Calculated properties

Au2CdSnTe4 (I-42m) by hybrid DFT (HSE06) (remark: doubtful: it includes the strain energy of another functional's geometry) => formation enthalpy -0.25 eV/atom
Hf2TaNbN4 (P3m1) by DFT-PBEsol => formation enthalpy -1.54 eV/atom
ScSb2S4Br (C2/m) by optB88-vdW (remark: doubtful: it includes the strain energy of another functional's geometry) => formation enthalpy -1.05 eV/atom
RbBaF3 (R3c) by hybrid DFT (HSE06) => formation enthalpy -3.46 eV/atom
niobium ditelluride (P63/mmc) by SCAN+rVV10 => formation enthalpy -0.45 eV/atom
Lu2S2Te (Immm) by PET-OMat-S (machine-learned potential) => formation enthalpy -1.83 eV/atom
Hg7Se6Te (R3m) by DFT-PBEsol => formation enthalpy -0.19 eV/atom
VMoSiGe3 (Cm) by DFT (r2SCAN) => formation enthalpy -0.16 eV/atom
RbK2CuSe2 (I4/mmm) by DFT (r2SCAN) => formation enthalpy -0.98 eV/atom
Ag2SbS3 (Imm2) by optB88-vdW => formation enthalpy -0.20 eV/atom
chalcopyrite AgInSe2 (I-42d) by DFT (r2SCAN) => formation enthalpy -0.54 eV/atom [measured: formation enthalpy -241.8 kJ/mol]
YPtGe (P63mc) by rev-vdW-DF2 => formation enthalpy -1.07 eV/atom
CsTaF6 (Fm-3m) by DFT-PBEsol => formation enthalpy -3.28 eV/atom
LaZn3Ga (I4mm) by r²SCAN+rVV10 => formation enthalpy -0.50 eV/atom
ordered MnSb0.2As0.8 (Immm) by AM05 (remark: doubtful: it includes the strain energy of another functional's geometry) => formation enthalpy 0.10 eV/atom
Sr8RuIr3 (Pm-3m) by hybrid DFT (HSE06) => formation enthalpy 0.13 eV/atom
indium tantalate (C2/m) by hybrid DFT (HSE06) => formation enthalpy -2.42 eV/atom
BaHfAs2O8 (P-3) by DFT-PBEsol => formation enthalpy -2.28 eV/atom
ordered PbSe0.75Te0.25 (Cmmm) by hybrid DFT (HSE06) => formation enthalpy -0.56 eV/atom
Ba2CrTeO6 (Fm-3m) by DFT (LDA) (remark: doubtful: it includes the strain energy of another functional's geometry) => formation enthalpy -2.40 eV/atom
AuCuSn (I4/mmm) by DFT-PBEsol => formation enthalpy -0.13 eV/atom
Hg3Sb2AsP3 (Cm) by r²SCAN+D3(BJ) => formation enthalpy 0.11 eV/atom
AgCdInSe3 (Cm) by DFT (r2SCAN) => formation enthalpy -0.60 eV/atom
Cd4SSeTe2 (Pmm2) by DFT (r2SCAN) => formation enthalpy -0.52 eV/atom